Calculated properties

Compound; Case; Method; Remark; Result
amorphous SiO2 with a surface OH density of 4.1 nm⁻²; "etch step (*O)SiF3 + PF5(g) → *OPF4 + SiF4(g) (PF5 breaking the last Si-O back bond; once the site has reacted with 2 HF), initial coordination shell of the reacting Si: 3 F at 1.56, 1.57 and 1.57 Å plus 1 O at 1.60 Å, scissile bond 1.60 Å, supercell area 1.45 nm²"; RPBE//r²SCAN+rVV10; "not checked against measurements; one patch of a glass that a learned potential made; one site of one small amorphous model; the surface is metastable, as it has a lower form"; "adsorption energy before reaction (negative if bound) 0.39 eV; reaction energy (from the separated reactants to the separated products) 0.08 eV; reaction energy (from the separated reactants to the separated products, at the best site found) -0.13 eV; reaction energy (from the separated reactants to the adsorbed products, before desorption) 0.66 eV"
Cl-covered Si(110); "reaction GeH4(g) + Cl* → GeH3* + HCl(g) (exchange with a surface group; the two bonds swap partners) at a surface Si atom, 1.25 nm² cell"; ωB97M-V//r²SCAN+rVV10 with a CCSD(T) cluster correction; "not checked against measurements; includes the strain of a crowded layer"; "adsorption energy before reaction (negative if bound) -0.19 eV; reaction energy (from the separated reactants to the separated products) 0.42 eV; reaction energy (from the separated reactants to the adsorbed products, before desorption) 2.77 eV"
clean Si(001)-2×1 having a lone germanium atom in the subsurface position just under the site; reaction GeH4(g) → GeH3* + H* (dissociative adsorption) at the two atoms of one dimer (bare Si and bare Si), 2.36 nm² surface cell; RPBE//r²SCAN+rVV10; not checked against measurements; "adsorption energy before reaction (negative if bound) -0.05 eV; reaction energy (from the separated reactants to the product) -1.81 eV"